Simulation summary

Q: What does transition-state theory on optB88-vdW//r2SCAN+rVV10 give for tricarbonyl(cycloheptatriene)molybdenum adsorbed on a full inhibitor layer of 3-hexyne (bound by hexyne → C6H9* + ½ H2; 3.3 per nm²), less one molecule per cell, on bare Mo(110) surface (1.54 nm² cell, gas at 10 Pa) (remark: not checked against measurements; with estimated vibrations)?
A: The lg θ_eq for molecular adsorption at 250 °C, with no reactions considered is -8.9.

Q: What does transition-state theory on r2SCAN+rVV10 give for tricarbonyl(trimethylenemethane)ruthenium adsorbed on a full inhibitor layer of tris(dimethylamino)(methyl)silane (bound by SiMe(NMe2)3 + H* → SiC5H15N2* + C2H7N; 0.7 per nm²) on methylated amorphous SiO2 with 2.8 Si-CH3/nm² and 1.4 OH/nm² (model of SiOCH) (1.45 nm² cell, gas at 10 Pa) (remark: not checked against measurements; one patch of a glass that a learned potential made; the slab may have a lower form; with estimated vibrations)?
A: The lg θ_eq for molecular adsorption at 250 °C, with no reactions considered is -9.1.

Task: estimate the transition-state theory on optB88-vdW//r2SCAN+rVV10 result for trihydrido(trimethylamine)aluminium adsorbed on a full inhibitor layer of aniline (bound by aniline → C6H6N* + ½ H2; 1.9 per nm²), less one molecule per cell, on bare Ru(0001) surface (1.57 nm² cell, gas at 10 Pa) (remark: not checked against measurements; with estimated vibrations).
Answer: lg θ_eq for molecular adsorption at 250 °C, with no reactions considered 0.0

Q: What does transition-state theory on optB88-vdW//r2SCAN+rVV10 give for MoCl5 adsorbed on a full inhibitor layer of butylphosphonic acid (bound by BuPO3H2 → PC4H10O3* + ½ H2; 5.6 per nm²), less one molecule per cell, on clean TiN(100) (1.78 nm² cell, gas at 10 Pa) (remark: not checked against measurements; each molecule is taken to wait as the bound ion; the adsorbed precursor is ionized, so this holds only at about one per cell; with estimated vibrations)?
A: The lg θ_eq for molecular adsorption at 400 °C, with no reactions considered is -1.9.

Task: estimate the transition-state theory on rev-vdW-DF2//r2SCAN+rVV10 result for MoO2Cl2 adsorbed on a full inhibitor layer of (dimethylamino)trimethylsilane (bound by SiMe3(NMe2) + H* → SiC3H9* + C2H7N; 3.9 per nm²) on amorphous Ta2O5 with 4.7 OH per nm² (1.27 nm² cell, gas at 10 Pa) (remark: not checked against measurements; one patch of a glass that a learned potential made; the slab has a lower form; with estimated vibrations).
Answer: lg θ_eq for molecular adsorption at 400 °C, with no reactions considered -10.7

Q: What does transition-state theory on HSE06-D3(BJ)//r2SCAN+rVV10 give for tetrakis(dimethylamido)hafnium adsorbed on W native oxide, modeled as a-WO3 with 4.1 OH/nm² (1.46 nm² cell, gas at 10 Pa) (remark: not checked against measurements; one patch of a glass that a learned potential made)?
A: The lg θ_eq for molecular adsorption at 250 °C, with no reactions considered is -3.0.

Q: What does transition-state theory on rev-vdW-DF2//r2SCAN+rVV10 give for bis(tert-butylimido)bis(dimethylamido)molybdenum adsorbed on a full inhibitor layer of butanethiol (bound by BuSH → C4H9* + S* + ½ H2; 2.7 per nm²) on bare W(110) (1.48 nm² cell, gas at 10 Pa) (remark: not checked against measurements; the inhibitors move aside, over an unknown barrier; with estimated vibrations)?
A: The lg θ_eq for molecular adsorption at 250 °C, with no reactions considered is -9.6.

Q: What does transition-state theory on optB88-vdW//r2SCAN+rVV10 give for RuO4 adsorbed on a full inhibitor layer of 1,3-dimethylimidazol-2-ylidene (bound by IMe → C5H7N2* + ½ H2; 3.4 per nm²), less one molecule per cell, on bare Cu(111) surface (1.48 nm² cell, gas at 10 Pa) (remark: not checked against measurements; the inhibitors move aside, over an unknown barrier; with estimated vibrations)?
A: The lg θ_eq for molecular adsorption at 250 °C, with no reactions considered is 0.0.

Q: What does transition-state theory on optB88-vdW//r2SCAN+rVV10 give for (dimethylamino)trimethylsilane adsorbed on H-terminated Si0.5Ge0.5(100)-(2×1) (one H per dimer atom) (1.22 nm² cell, gas at 10 Pa) (remark: not checked against measurements; one random arrangement of the alloy)?
A: The lg θ_eq for molecular adsorption at 250 °C, with no reactions considered is -7.6.

Q: What does transition-state theory on rev-vdW-DF2//r2SCAN+rVV10 give for MoOCl4 adsorbed on AlN(0001), with NH2 on three in four of the top Al atoms and NH3 on the rest (1.00 nm² cell, gas at 10 Pa) (remark: not checked against measurements; an electron probably moves on adsorption; the adsorbed molecule is an ion; the polar slab has an unscreened field)?
A: The lg θ_eq for molecular adsorption at 250 °C, with no reactions considered is -6.3.

Q: What does transition-state theory on optB88-vdW//r2SCAN+rVV10 give for tetrakis(dimethylamido)hafnium adsorbed on a full inhibitor layer of butylphosphonic acid (bound by BuPO3H2 + OH* → PC4H10O3* + H2O; 4.5 per nm²), less one molecule per cell, on hydroxylated m-ZrO2(-111), bridging OH coverage 4.5 nm⁻² (1.33 nm² cell, gas at 10 Pa) (remark: not checked against measurements; the reference layer relaxed to a lower form; with estimated vibrations)?
A: The lg θ_eq for molecular adsorption at 250 °C, with no reactions considered is -5.0.

Q: What does transition-state theory on HSE06-D3(BJ)//r2SCAN+rVV10 give for bis(ethylcyclopentadienyl)ruthenium adsorbed on a full inhibitor layer of HCOOH (bound by HCOOH + NH2* → CHO2* + NH3; 4.3 per nm²) on a-Si3N4 slab terminated by NH2 (4.3 nm⁻²) and NH (4.3 nm⁻²) (1.16 nm² cell, gas at 10 Pa) (remark: not checked against measurements; one patch of a glass that a learned potential made; the slab has a lower form; with estimated vibrations)?
A: The lg θ_eq for molecular adsorption at 250 °C, with no reactions considered is -3.9.

Q: What does transition-state theory on ωB97M-V//r2SCAN+rVV10 give for H2 adsorbed on a full inhibitor layer of benzenethiol (bound by PhSH + OH* → C6H5S* + H2O; 2.7 per nm²) on OH-terminated amorphous Al2O3 (7.2 OH nm⁻²) (1.11 nm² cell, gas at 10 Pa) (remark: r2SCAN+rVV10 missed its lab check on layers' densities and losses; includes a surface proton's move; one patch of a glass that a learned potential made; the reference surface relaxed to a lower form; the slab has a lower form)?
A: The lg θ_eq for molecular adsorption at 250 °C, with no reactions considered is -8.6.

Q: What does transition-state theory on rev-vdW-DF2//r2SCAN+rVV10 give for MoCl5 adsorbed on a full inhibitor layer of (dimethylamino)trimethylsilane (bound by SiMe3(NMe2) + H* → SiC3H9* + C2H7N; 2.8 per nm²) on Cu2O(100) with a bridging OH density of 5.6 nm⁻², as a model of the native oxide on Cu (1.43 nm² cell, gas at 10 Pa) (remark: not checked against measurements; its electronic state is in doubt; the adsorbed precursor is ionized, so this holds only at about one per cell; with estimated vibrations)?
A: The lg θ_eq for molecular adsorption at 400 °C, with no reactions considered is -7.6.

Task: estimate the transition-state theory on HSE06-D3(BJ)//r2SCAN+rVV10 result for MoO2Br2 adsorbed on amorphous MoO3 with 4.1 OH per nm² (a model of molybdenum's native oxide) (1.46 nm² cell, gas at 10 Pa) (remark: not checked against measurements; one patch of a glass that a learned potential made).
Answer: lg θ_eq for molecular adsorption at 250 °C, with no reactions considered -6.6

Q: What does transition-state theory on ωB97M-V//r2SCAN+rVV10 give for diethyl sulfide adsorbed on OH-terminated amorphous HfO2 (6.7 OH nm⁻²) (1.19 nm² cell, gas at 10 Pa) (remark: not checked against measurements; one patch of a glass that a learned potential made)?
A: The lg θ_eq for molecular adsorption at 250 °C, with no reactions considered is -1.3.

Q: What does transition-state theory on optB88-vdW//r2SCAN+rVV10 give for WCl5 adsorbed on bare Co(0001) surface (0.84 nm² cell, gas at 10 Pa) (remark: not checked against measurements; its electronic state is in doubt)?
A: The lg θ_eq for molecular adsorption at 250 °C, with no reactions considered is 0.0.

Q: What does transition-state theory on rev-vdW-DF2//r2SCAN+rVV10 give for MoOCl4 adsorbed on disordered RuO2 layer on Ru(0001), with 3.8 OH per nm² (a model of ruthenium's native oxide) (1.57 nm² cell, gas at 10 Pa) (remark: not checked against measurements; includes a rearrangement of the surface; its electronic state is in doubt; one patch of a glass that a learned potential made; with estimated vibrations)?
A: The lg θ_eq for molecular adsorption at 250 °C, with no reactions considered is 0.0.

Q: What does transition-state theory on rev-vdW-DF2//r2SCAN+rVV10 give for tetrakis(dimethylamido)molybdenum adsorbed on Si(100)-(2×1), with one H on each dimer atom (1.18 nm² cell, gas at 10 Pa) (remark: not checked against measurements; an electron probably moves on adsorption)?
A: The lg θ_eq for molecular adsorption at 250 °C, with no reactions considered is -8.4.